We ran r²SCAN on tetragonal scheelite BiVO4 [I41/a] and found that its lattice constant a is 5.130 Å, its lattice constant c is 11.62 Å, its density is 7.036 g/cm³, its mean distance to the nearest neighbour is 1.846 Å and its mean distance from Bi to its 8 nearest neighbours is 2.453 Å. Experiment gives it a = 5.147, c = 11.722 Å (tetragonal scheelite type). Experiment gives BiVO4 (pucherite, Pbcn) a density of 6.57 g/cm³.
When Na2SrCaSb2 [P-4m2] (4 + 4 superlattice) is calculated with r²SCAN, the volume is 35 Å³ per atom.
We ran GGA-PBEsol on Cu4SnGeS2Te4 [Pmn2_1] (2 + 2 superlattice) and found that its volume is 24 Å³ per atom.
We ran GGA-PBEsol on NaCuMnSe2 [P3m1] and found that its hole mass (harmonic mean over directions) is 0.228 m_e, its largest spin moment on one atom is 4.125 μB, its magnetocrystalline anisotropy (positive for an easy axis) is -0.062 meV/atom, its magnetocrystalline anisotropy per volume (positive for an easy axis) is -0.492 MJ/m³ and its orbital moment of the most magnetic element is 0.006 μB.
We ran MACE-MPA-0 (machine-learned potential) on Fe6ScAlN [P4/mmm] (2 + 2 superlattice) and found that its bulk modulus is 157 GPa.
When CoRhPt4 [Cmmm] (1 + 1 superlattice) is calculated with GGA-PBEsol, the density of states within about 0.4 eV of the Fermi level is 1.253 states/eV per atom, the spin polarisation near the Fermi level is -22.71 % and the largest spin moment on one atom is 1.998 μB.
We ran WC on PtAlIn [P4/nmm] (1 + 1 superlattice) and found that its volume is 19 Å³ per atom.
When Hf2TaWSi2 [Pmn2_1] (2 + 2 superlattice) is calculated with PET-OMat-S (machine-learned potential), the elastic Debye temperature is 365.9 K.